Computed values

Formula & Space group & Functional & Remark & Formation enthalpy [eV atom⁻¹] \\
\hline
Zn4SSeTe2 & R3m & DFT-LDA & - & -0.40 \\
Ti$_3$ZnC & P6$_3$/mmc, hexagonal & rMS-RPBEl & - & -0.43 \\
LaHTeSe & Pm, monoclinic & DFT-LDA & - & -1.06 \\
HfZrPtSe$_6$ & P3m1, trigonal & r2SCAN+rVV10 & doubtful: it includes the strain energy of another functional's geometry & -1.19 \\
TaNb$_2$N$_3$ & Imm2, orthorhombic & SevenNet-l3i5+D3(BJ) (machine-learned potential) & - & -1.10 \\
Ca2Cu4Se3S & Cm & r2SCAN-L & doubtful: it includes the strain energy of another functional's geometry & -0.94 \\
CaMgPd$_2$Al$_2$ & P$\bar{3}$m1, trigonal & MS2 & - & -0.62 \\
V$_2$WGe$_2$Si$_4$ & C222, orthorhombic & DFT (r2SCAN) & - & -0.24 \\
CrNbC2 & Pmm2 & DFT (PBEsol) & - & -0.04 \\
ordered Sc$_2$In$_{0.5}$Ga$_{0.5}$C & P$\bar{6}$m2, hexagonal & SevenNet-l3i5 (machine-learned potential) & - & -0.58 \\
Zr4SnPN2 & P-6m2 & DFT (PBEsol) & - & -1.46 \\
Ga5As3Se3 & Pmm2 & DFT (r2SCAN) & - & -0.56 \\